Calculated properties

At the ωB97X-D3(BJ) level, gaseous C5Me5H⁺ (doublet, cation of: pentamethylcyclopentadiene) shows a least positive Hirshfeld charge on one CH3 group of 0.10 e, a most positive Hirshfeld charge on one CH3 group of 0.15 e, a least positive Hirshfeld charge on one C atom that bears no H of 0.04 e, a most positive Hirshfeld charge on one C atom that bears no H of 0.10 e, a Hirshfeld charge on the CH group of 0.06 e and a lowest Hirshfeld spin population on one CH3 group of 0.01.
According to ωB97X-D3(BJ), gaseous Hnacnac⁺ (doublet, cation of: N,N'-dimethyl-2,4-pentanediimine (enamine)) has a least positive Hirshfeld charge on one CH3 group of 0.12 e, a most positive Hirshfeld charge on one CH3 group of 0.23 e, a least positive Hirshfeld charge on one C atom that bears no H of 0.08 e, a most positive Hirshfeld charge on one C atom that bears no H of 0.13 e, a Hirshfeld charge on the NH group of 0.12 e and a Hirshfeld charge on the CH group of 0.11 e.
According to ωB97X-D3(BJ), gaseous EtCOMe (name: 2-butanone) has a least positive Hirshfeld charge on one CH3 group of 0.02 e, a most positive Hirshfeld charge on one CH3 group of 0.06 e, a Hirshfeld charge on the CH2 group of 0.03 e, a Hirshfeld charge on the C atom that bears no H of 0.15 e and a Hirshfeld charge on the O atom of -0.26 e.
At the ωB97X-D3(BJ) level, gaseous OMCTS⁺ (doublet, cation of: octamethylcyclotetrasiloxane) shows a least positive Hirshfeld charge on one CH3 group of -0.05 e, a most positive Hirshfeld charge on one CH3 group of 0.29 e, a least positive Hirshfeld charge on one Si atom of 0.53 e, a most positive Hirshfeld charge on one Si atom of 0.61 e, a least positive Hirshfeld charge on one O atom of -0.35 e and a most positive Hirshfeld charge on one O atom of -0.32 e.